DFT results

crystal	space group	system	theory	remark	result
NaIn2GaF6	Fm-3m	neutral lithium interstitial, 40-site supercell	HSE06	-	calculated largest spacing between adjacent energy levels near the Fermi level 3.798 eV; calculated ε(lowest unoccupied) − ε(highest occupied) 0.000 eV
InGa2AlSb4	I-4	B substituting for Al, 1 in 4	HSE06	-	calculated largest spacing between adjacent energy levels near the Fermi level 0.746 eV; calculated ε(lowest unoccupied) − ε(highest occupied) 0.746 eV
K2AcLaS4	P2/m	Ba substituting for La, 1 in 4	HSE06	-	calculated largest spacing between adjacent energy levels near the Fermi level 3.433 eV; calculated ε(lowest unoccupied) − ε(highest occupied) 0.102 eV; highest spin magnetic moment among all atomic sites 0.176 μB
FeIrCo4	Pmmm	(110) face, film thickness 8.2 Å	OFR2	not the ground state	average DOS within approximately ±0.2 eV of the Fermi level 1.081 states/eV per atom; electron spin polarization in an energy window around EF -28.49 %; highest spin magnetic moment among all atomic sites 2.827 μB
Ca3CrN3	Cmcm	(001) surface, 10.0 Å film	PBEsol+DMFT	-	largest long-lived d-shell local moment in the paramagnetic state 1.661 μB; largest instantaneous d-shell moment m_inst 2.259 μB
MgZnIn	-	(11-20)-oriented film, approximately 9 Å thick, with Al on the outermost In sites	PBEsol	-	calculated band gap 0.00 eV
W2Rh3Zn	P4/mmm	(110) face, film thickness 3.9 Å	PBEsol	-	average DOS within approximately ±0.2 eV of the Fermi level 1.063 states/eV per atom
PtPdSi2	Pmc2_1	(010) face, film thickness 12.0 Å	LDA	doubtful: it includes the strain energy of another functional's geometry	γ_surf 2.50 J/m2
YMn2Al5	I4/mmm	neutral yttrium-on-aluminum antisite (12-fold site), 32-site supercell	PBEsol	-	average DOS within approximately ±0.4 eV of the Fermi level 0.589 states/eV per atom; electron spin polarization in an energy window around EF -23.66 %; highest spin magnetic moment among all atomic sites 2.171 μB
Mo2Si3C5	Imm2	(010) face, film thickness 7.6 Å	HSE12s	doubtful: it includes the strain energy of another functional's geometry	γ_surf 1.40 J/m2
TaNbP2	C2	-	PBEsol	-	enthalpy of formation -1.06 eV per atom
V2CS2	R-3m	-	r2SCAN+D3(BJ)	-	average DOS within approximately ±0.4 eV of the Fermi level 0.357 states/eV per atom
CsAg3Br6	P1	neutral vacant bromine site (site 6 of 6), pure-element reservoirs, 30-atom supercell	LDA	-	formation energy 0.82 eV
AgNiO2	-	(001)-oriented film, thickness t ≈ 7 Å (ordered-cell indices)	PBEsol	-	net magnetic moment μ 0.24 μ_B/atom
ScZr9In2	P4/mmm	neutral zirconium-on-indium antisite, 24-site supercell	r2SCAN	-	average outward displacement of the defect's nearest neighbors -0.003 Å; largest host-atom relaxation distance 0.059 Å
Ga8Se5S3	P3m1	neutral vacant selenium site (site 2 of 5), pure-element reservoirs, 48-atom supercell	HSE06+D3(BJ)	doubtful: it includes the strain energy of another functional's geometry	formation energy 3.21 eV
Y4RuPt3	P4/mmm	(110) surface, 9.7 Å film	r2SCAN	-	⟨dNN⟩ 2.863 Å; extent of the slab's atomic coordinates along the surface normal 7.422 Å; shortest interatomic distance 2.741 Å
Sc2Co3Al	R-3m	neutral boron interstitial, pure-element reservoirs, 24-atom supercell	HSE06	doubtful: it includes the strain energy of another functional's geometry	formation energy -0.57 eV
TaCu	P4/nmm	(110) face, film thickness 7.9 Å	AM05	-	average DOS within approximately ±0.2 eV of the Fermi level 0.867 states/eV per atom
Ba2RuZnN	P4/mmm	F substituting for N, 1 in 6	r2SCAN	-	substitution energy -2.46 eV
TiRhZn	P-3m1	-	r2SCAN	-	average volume per atom 14.4 Å³ per atom
Nb3MoRu2	P4/mmm	-	LDA	-	average DOS within approximately ±0.4 eV of the Fermi level 0.885 states/eV per atom
NbNiAs	-	(100)-oriented film, ≈9-Å-thick layer	PBEsol	-	a-axis length 3.694 Å; b lattice parameter 7.211 Å; ⟨dNN⟩ 2.415 Å; height difference Δz between the highest and lowest atoms 9.073 Å
HfTaS2Se2	C2/m	-	r2SCAN+D3(BJ)	-	a-axis length 13.59 Å; b lattice parameter 3.533 Å; c-axis length 6.153 Å; mass density 7.224 g cm⁻³; ⟨dNN⟩ 2.530 Å; β (conventional cell) 115.2 degrees